Simulation summary

1. CoPd5 [P-6m2]: vdW-DF magnetic moment 0.52 μB/atom
2. orthorhombic Au2CdGeSe4 [Amm2]: BEEF-vdW volume 28.2 Å³/atom
3. orthorhombic MnCuSn [Pnma]: vdW-DF density of states within about 0.4 eV of the Fermi level 0.598 states/eV per atom, spin polarisation near the Fermi level -51.84 %, largest spin moment on one atom 3.524 μB
4. cubic MnRuRhGe [F-43m], under biaxial strain of -2% in the (001) plane: MACE-MPA-0 (machine-learned potential) volume 13.7 Å³/atom
5. YRu3AlSn [P-6m2]: revTPSS computed band gap 0.00 eV
6. triclinic YBrClI [P-1], uniaxial strain ε = +0.5% along [010]: r2SCAN+D3(BJ) volume 30.5 Å³/atom
7. orthorhombic CSe2 (carbon diselenide) [Pnma]: rVV10 volume 28.1 Å³/atom
8. orthorhombic MgHg2Hf3Ti3Ag3 [Cmm2], uniaxial strain ε = +1% along [010]: optB86b-vdW density of states within about 0.4 eV of the Fermi level 0.655 states/eV per atom